First-principles data

formula & symmetry & method & remark & result \\
\hline
Au1 Ir1 O4 & P2₁/c & r2SCAN & the magnetic order is undecided & largest atomic moment 0.18 μB; magnetisation 0.09 T; size of the spin polarisation at Fermi level 55 %; lead of parallel spins over the best other order 0.0 meV per magnetic atom \\
C2 Co1 Th1 Y1 & I4mm & r2SCAN & - & largest atomic moment 1.63 μB; magnetisation 0.00 T; size of the spin polarisation at Fermi level 0.00 %; lead of parallel spins over the best other order -16 meV per magnetic atom \\
Ni15 S32 & R-3 & r2SCAN & - & largest atomic moment 1.26 μB; magnetisation 0.03 T; size of the spin polarisation at Fermi level 14 %; lead of parallel spins over the best other order -71 meV per magnetic atom \\
Ga3 Mo1 O6 & Ia-3 & r2SCAN & - & largest atomic moment 1.67 μB; magnetisation 0.00 T; lead of parallel spins over the best other order -22 meV per magnetic atom \\